Calculated properties

Co2PtSi6 [I4/mmm] by revPBE → average DOS within approximately ±0.2 eV of the Fermi level 0.286 states/eV per atom
Al1 In1 P1 Sb1 [Pmm2, orthorhombic] by PBE → average DOS within approximately ±0.2 eV of the Fermi level 0.365 states/eV per atom, Fermi velocity averaged over the Fermi surface 9.422 10⁵ m/s
C54 titanium disilicide [Fddd, orthorhombic], biaxially strained by +3% in the (001) plane by r2SCAN → average DOS within approximately ±0.2 eV of the Fermi level 0.342 states/eV per atom, E_strain 22.30 meV per atom, mean biaxial stress (tension positive) 8.299 GPa
Ba2CoNiTe4 (barium cobalt nickel telluride) [P4mm, tetragonal] by PBE → average DOS within approximately ±0.2 eV of the Fermi level 0.682 states/eV per atom, spin polarization ratio near the Fermi energy -9.14 %, largest single-site spin moment (m_max) 0.440 Bohr magnetons
WReS4 [P-6m2], at 2 GPa by rev-vdW-DF2 → average DOS within approximately ±0.2 eV of the Fermi level 0.577 states/eV per atom
AuAgCd2 [Fm-3m], on the lattice of AuAgZn2 by LAK → average DOS within approximately ±0.2 eV of the Fermi level 0.212 states/eV per atom, Fermi velocity averaged over the Fermi surface 15.92 10⁵ m/s
LaNi2B2C [I4/mmm] by r2SCAN → average DOS within approximately ±0.2 eV of the Fermi level 0.361 states/eV per atom
TiTaRu2 intermetallic [P4/mmm, tetragonal], at 8 GPa by r2SCAN → average DOS within approximately ±0.2 eV of the Fermi level 0.673 states/eV per atom, Fermi velocity averaged over the Fermi surface 3.286 10⁵ m/s
PtAg3 intermetallic [Pm-3m, cubic], biaxially strained by +1.5% in the (001) plane by PBEsol → average DOS within approximately ±0.2 eV of the Fermi level 0.330 states/eV per atom, Fermi velocity averaged over the Fermi surface 8.554 10⁵ m/s, E_strain 2.593 meV per atom, mean biaxial stress (tension positive) 1.566 GPa
C1 N2 Nb3 [P-3m1, trigonal], biaxially strained by +1.2% in the (0001) plane by PBEsol → average DOS within approximately ±0.2 eV of the Fermi level 0.465 states/eV per atom, E_strain 4.150 meV per atom, mean biaxial stress (tension positive) 5.315 GPa
rhodium, at 10 GPa by r2SCAN → average DOS within approximately ±0.2 eV of the Fermi level 1.207 states/eV per atom, Fermi velocity averaged over the Fermi surface 6.545 10⁵ m/s
TaWS4 (tantalum tungsten sulfide) [P-6m2, hexagonal], biaxially strained by -2% in the (0001) plane by r2SCAN → average DOS within approximately ±0.2 eV of the Fermi level 0.373 states/eV per atom